DFT results

DFT-r2SCAN run on Li4RhIrO6 (space group C2) finished: electric field gradient (EFG) V_zz at iridium nuclei = 28.1 ×10²¹ V/m², η_Q(Ir) = 0.17, Ir quadrupolar coupling constant C_Q (absolute value) = 554 MHz, highest NQR transition frequency for Ir = 278 MHz
DFT-r2SCAN run on Ba2Au3In6 (space group P-62m) finished: electric field gradient (EFG) V_zz at gold nuclei = -8.06 ×10²¹ V/m², η_Q(Au) = 0.89
DFT-r2SCAN run on La4IrGa3 (space group Pmm2) finished: electric field gradient (EFG) V_zz at iridium nuclei = -25.9 ×10²¹ V/m², η_Q(Ir) = 0.07, Ir quadrupolar coupling constant C_Q (absolute value) = 511 MHz, highest NQR transition frequency for Ir = 256 MHz
DFT-r2SCAN run on Y2TiIr3 (space group P63/mmc) finished: electric field gradient (EFG) V_zz at iridium nuclei = 31.3 ×10²¹ V/m², η_Q(Ir) = 0.31, Ir quadrupolar coupling constant C_Q (absolute value) = 618 MHz, highest NQR transition frequency for Ir = 314 MHz
DFT-r2SCAN run on Y4Ir2Cu (space group R-3m) finished: electric field gradient (EFG) V_zz at iridium nuclei = 0.46 ×10²¹ V/m², η_Q(Ir) = 0.00, Ir quadrupolar coupling constant C_Q (absolute value) = 9.08 MHz, highest NQR transition frequency for Ir = 4.54 MHz
DFT-r2SCAN run on Y5PtCu2 (space group I4/mcm) finished: electric field gradient (EFG) V_zz at platinum nuclei = -10.6 ×10²¹ V/m², η_Q(Pt) = 0.00
DFT-r2SCAN run on Au6GaSn (space group R-3) finished: electric field gradient (EFG) V_zz at gold nuclei = -14.7 ×10²¹ V/m², η_Q(Au) = 0.89, Au quadrupolar coupling constant C_Q (absolute value) = 194 MHz, highest NQR transition frequency for Au = 109 MHz
DFT-r2SCAN run on Mo2Pt (space group C2/m) finished: electric field gradient (EFG) V_zz at platinum nuclei = -4.22 ×10²¹ V/m², η_Q(Pt) = 0.20
r2SCAN+rVV10 run on Rb2CuAuBr6 (space group I4/mmm) finished: electric field gradient (EFG) V_zz at gold nuclei = 0.80 ×10²¹ V/m², η_Q(Au) = 0.00, Au quadrupolar coupling constant C_Q (absolute value) = 10.6 MHz, highest NQR transition frequency for Au = 5.28 MHz
DFT-r2SCAN run on MnPd4Au4 (space group I4/mmm) finished: electric field gradient (EFG) V_zz at gold nuclei = -7.29 ×10²¹ V/m², η_Q(Au) = 0.34, Au quadrupolar coupling constant C_Q (absolute value) = 96.4 MHz, highest NQR transition frequency for Au = 49.2 MHz
DFT-r2SCAN run on VPdPt (space group Imm2) finished: electric field gradient (EFG) V_zz at platinum nuclei = 10.6 ×10²¹ V/m², η_Q(Pt) = 0.08
DFT-r2SCAN run on Ta2NbAu (space group P4/mmm) finished: electric field gradient (EFG) V_zz at gold nuclei = -19.6 ×10²¹ V/m², η_Q(Au) = 0.00, Au quadrupolar coupling constant C_Q (absolute value) = 259 MHz, highest NQR transition frequency for Au = 129 MHz
DFT-r2SCAN run on Ir2ZrGe (space group Cmcm) finished: electric field gradient (EFG) V_zz at iridium nuclei = 17.6 ×10²¹ V/m², η_Q(Ir) = 0.69, Ir quadrupolar coupling constant C_Q (absolute value) = 347 MHz, highest NQR transition frequency for Ir = 186 MHz
DFT-r2SCAN run on CeHg2F8 (space group I-42m) finished: electric field gradient (EFG) V_zz at mercury nuclei = 14.1 ×10²¹ V/m², η_Q(Hg) = 0.07, Hg quadrupolar coupling constant C_Q (absolute value) = 132 MHz, highest NQR transition frequency for Hg = 65.8 MHz
r2SCAN+rVV10 run on Sn2SeS (space group R-3m), Mössbauer signal from 119Sn nuclei finished: electric field gradient (EFG) V_zz at tin nuclei = -0.082 ×10²¹ V/m²
DFT-r2SCAN run on La2HfPt4Ge3 (space group P-4m2) finished: electric field gradient (EFG) V_zz at hafnium nuclei = 13.1 ×10²¹ V/m²
DFT-r2SCAN run on La2Ni3PtSi4 (space group P-4m2) finished: electric field gradient (EFG) V_zz at platinum nuclei = -9.90 ×10²¹ V/m², η_Q(Pt) = 0.00
DFT-r2SCAN run on Sc2FePt (space group P4/mmm) finished: electric field gradient (EFG) V_zz at scandium nuclei = 0.10 ×10²¹ V/m², Sc quadrupolar coupling constant C_Q (absolute value) = 0.551 MHz, highest NQR transition frequency for Sc = 0.118 MHz, electric field gradient (EFG) V_zz at iron nuclei = -4.57 ×10²¹ V/m²
DFT-r2SCAN run on Ca8PdAu2 (space group C2/m) finished: electric field gradient (EFG) V_zz at gold nuclei = 3.06 ×10²¹ V/m², η_Q(Au) = 0.24
DFT-r2SCAN run on SrIrAl2 (space group R3m) finished: electric field gradient (EFG) V_zz at iridium nuclei = 24.3 ×10²¹ V/m², η_Q(Ir) = 0.00
DFT-r2SCAN run on Ca2MgGaN (space group P4/mmm) finished: electric field gradient (EFG) V_zz at gallium nuclei = 4.69 ×10²¹ V/m², η_Q(Ga) = 0.00, Ga quadrupolar coupling constant C_Q (absolute value) = 19.4 MHz, highest NQR transition frequency for Ga = 9.69 MHz
r2SCAN+rVV10 run on BaAuSb (space group P63/mmc) finished: electric field gradient (EFG) V_zz at gold nuclei = 42.8 ×10²¹ V/m², η_Q(Au) = 0.00
DFT-r2SCAN run on C15 LaOs2 (space group Fd-3m) finished: electric field gradient (EFG) V_zz at osmium nuclei = -24.9 ×10²¹ V/m², η_Q(Os) = 0.00, Os quadrupolar coupling constant C_Q (absolute value) = 517 MHz, highest NQR transition frequency for Os = 258 MHz
DFT-r2SCAN run on PdPt2AgB (space group P4/mmm) finished: electric field gradient (EFG) V_zz at palladium nuclei = 2.19 ×10²¹ V/m², Pd quadrupolar coupling constant C_Q (absolute value) = 35.0 MHz, highest NQR transition frequency for Pd = 10.5 MHz, electric field gradient (EFG) V_zz at platinum nuclei = -11.1 ×10²¹ V/m², η_Q(Pt) = 0.17